Task: estimate the DFT (r2SCAN) result for Zr2Mo2C3 [C2/m].
Answer: number of electrons in occupied 4d states per Zr atom 2.9, number of electrons in occupied 4d states per Mo atom 5.0, mean energy of the filled molybdenum 4d states measured from the Fermi level -3.35 eV, number of electrons in occupied 2p states per C atom 3.2 and mean energy of the filled carbon 2p states measured from the Fermi level -4.16 eV